First-principles data

compound & symmetry & functional & intensity reflection coefficient at 450 nm [%] & intensity reflection coefficient at 550 nm [%] & intensity reflection coefficient at 633 nm [%] & intensity reflection coefficient at 650 nm [%] \\
\hline
tetragonal Cu3Si & I4/mmm, No. 139 & DFT-r2SCAN & 50 & 69 & 70 & 70 \\
PtAu6Zn & I4/mmm & DFT-r2SCAN & 52 & 57 & 60 & 61 \\
tetragonal InPt2AcLi & I-4m2, No. 119 & DFT-r2SCAN & 38 & 46 & 57 & 59 \\
orthorhombic Mo2VTa & Pmma, No. 51 & DFT-r2SCAN & 55 & 57 & 57 & 57 \\
tetragonal Ga3CuIr4La2 & P-4m2, No. 115 & DFT-r2SCAN & 55 & 56 & 55 & 55 \\
orthorhombic Mn2C & Pnnm, No. 58 & DFT-r2SCAN & 47 & 47 & 49 & 49 \\
orthorhombic NiTi2C & Cmcm, No. 63 & DFT-r2SCAN & 50 & 52 & 53 & 52 \\
Sr2Zn4In3Sn & P-4m2 & DFT-r2SCAN & 56 & 56 & 59 & 58 \\
tetragonal Cu2MgSc3 & P4/mmm, No. 123 & DFT-r2SCAN & 39 & 55 & 57 & 57 \\
tetragonal Bi3SnPd4Sr2 & P-4m2, No. 115 & r2SCAN+rVV10 & 31 & 47 & 63 & 64 \\
Pd2Au8Sn & C2/m & DFT-r2SCAN & 53 & 61 & 66 & 67 \\
cubic Ir2AuTe4 & Fd-3m, No. 227 & r2SCAN+rVV10 & 43 & 38 & 46 & 45 \\